First-principles data

Cd4BeSe5(210) surface in I-4, tetragonal (Se-terminated, with Cd4BeSe3 beneath) was studied in r²SCAN+rVV10, where its specific surface energy equals 0.50 J m⁻². Within r2SCAN meta-GGA, Er2Rh3Si(01-12) surface in R-3m, rhombohedral (terminated by a half-occupied layer of RhSi, with Er beneath) is found to have a specific surface energy of 1.69 J m⁻². Within r²SCAN+rVV10, the (010) surface of CsDyZnSe3 in Cmcm (ending in Cs over 2 Se) is found to have a specific surface energy of 0.47 J m⁻². Within r2SCAN meta-GGA, the (201) surface of Hf3Si2 in P4/mbm (ending in Si over Hf) is found to have a specific surface energy of 2.12 J m⁻². The (11-1) surface of CeNbO4 in C2/c (ending in O over Nb) was studied in r²SCAN+U, where its specific surface energy equals 1.21 J m⁻². Sc2V3O8(001) surface in P-1, triclinic (Sc-terminated, with 2 O beneath) was studied in r²SCAN+U, where its specific surface energy equals 1.71 J m⁻². The (10-1) surface of MgVN2 in P2/c (ending in MgVN2 over MgVN2) was studied in r2SCAN meta-GGA, where its specific surface energy equals 1.10 J m⁻². The (010) surface of MgZnS2 in Pmc21 (ending in ZnS over MgS) was studied in r2SCAN meta-GGA, where its specific surface energy equals 0.49 J m⁻². Within r²SCAN+U, the (001) surface of nickel antimonate (NiSb2O6) in P42/mnm, tetragonal (terminated by a half-occupied layer of NiO2, with SbO2 beneath) is found to have a specific surface energy of 1.77 J m⁻². Within r2SCAN meta-GGA, the (001) surface of VCr2AlB4 in Pmmm (ending in half a plane of Al over Cr) is found to have a specific surface energy of 2.46 J m⁻². Within r2SCAN meta-GGA, monoclinic copper germanium sulfide(010) surface (terminated by a half-occupied layer of Cu2S2, with CuGeS2 beneath) is found to have a specific surface energy of 0.55 J m⁻². Within r²SCAN+rVV10, the (10-11) surface of NaGdSe2 in R-3m (ending in half a plane of Na over Se) is found to have a specific surface energy of 0.78 J m⁻². Within r²SCAN+U, spinel manganese chromite(100) surface (terminated by a half-occupied layer of Mn, with 2 O beneath) is found to have a specific surface energy of 1.52 J m⁻². BaCaCrF7(001) surface in P2/c, monoclinic (terminated by 3 F, with Ba beneath) was studied in r²SCAN+U, where its specific surface energy equals 0.36 J m⁻². The (011) surface of Y4PtS2 in Cmcm (ending in Y (out of YS) over S (out of YS) and Y) was studied in r2SCAN meta-GGA, where its specific surface energy equals 0.90 J m⁻². Within r2SCAN meta-GGA, the (0001) surface of beryllium oxide (BeO) in P63/m, hexagonal (BeO-terminated, with BeO beneath) is found to have a specific surface energy of 1.35 J m⁻². Within r2SCAN meta-GGA, α-yttrium fluorosulfide(101) surface (S-terminated, with F beneath) is found to have a specific surface energy of 1.07 J m⁻². Within r²SCAN+rVV10, Gd(NO3)(OH)2(10-1) surface in P21, monoclinic (terminated by 2 O, with H beneath) is found to have a specific surface energy of 0.57 J m⁻². Within r2SCAN meta-GGA, LaNiRhSbP(101) surface in P4/nmm, tetragonal (La-terminated, with NiP beneath) is found to have a specific surface energy of 1.17 J m⁻². Within r2SCAN meta-GGA, the (011) surface of Ba2Ru7O18 in P-1 (ending in O (out of 3 O) over O, Ru, 2 O (out of 3 O) and Ru) is found to have a specific surface energy of 1.00 J m⁻². C10H18Cu2N4O10(01-1) surface in P-1, triclinic (H-terminated, with H, a half-occupied layer of H and N beneath) was studied in r²SCAN+rVV10, where its specific surface energy equals 0.25 J m⁻². Within r2SCAN meta-GGA, Hf5Ge3(0001) surface in P63/mcm, hexagonal (terminated by a half-occupied layer of Hf, with Hf3Ge3 beneath) is found to have a specific surface energy of 1.89 J m⁻². The (001) surface of cesium sulfamate (CsNH2SO3) in P21/c, monoclinic (terminated by a half-occupied layer of H, with HO beneath) was studied in r2SCAN meta-GGA, where its specific surface energy equals 0.15 J m⁻². BaAgScTe3(001) surface in P21/m, monoclinic (Te-terminated, with Te and Sc beneath) was studied in r²SCAN+rVV10, where its specific surface energy equals 0.44 J m⁻². Within r²SCAN+U, CoAs2O6(10-12) surface in P-31m, trigonal (O-terminated, with As beneath) is found to have a specific surface energy of 0.87 J m⁻². The (110) surface of Zr2Co in I4/mcm (ending in half a plane of Zr over Zr) was studied in r2SCAN meta-GGA, where its specific surface energy equals 1.90 J m⁻². Within r2SCAN meta-GGA, ZrPd2(101) surface in I4/mmm, tetragonal (Pd-terminated, with Zr beneath) is found to have a specific surface energy of 1.92 J m⁻². Within r2SCAN meta-GGA, KGaCr2O8(100) surface in C2/m, monoclinic (O-terminated, with O and Cr beneath) is found to have a specific surface energy of 0.39 J m⁻². Within r2SCAN meta-GGA, Sc3IrAg2(010) surface in Cmmm, orthorhombic (Sc2IrAg-terminated, with Sc2Ag2 beneath) is found to have a specific surface energy of 1.35 J m⁻². The (110) surface of barium samarium niobate (Ba2SmNbO6) in Fm-3m, cubic (terminated by 2 O, with Ba2SmNbO2 beneath) was studied in r2SCAN meta-GGA, where its specific surface energy equals 1.30 J m⁻². PbCl2-type europium(II) chloride(100) surface (Cl-terminated, with Cl and 2 Eu beneath) was studied in r²SCAN+rVV10, where its specific surface energy equals 0.52 J m⁻². Within r2SCAN meta-GGA, CaSi(PO4)2(001) surface in C2/m, monoclinic (terminated by a half-occupied layer of Ca, with O beneath) is found to have a specific surface energy of 0.88 J m⁻².